DFT results

Compound; Symmetry; Functional; Volume [Å³/atom]
InGa3Al2N6; C2; PET-OMAD-S (machine-learned potential); 12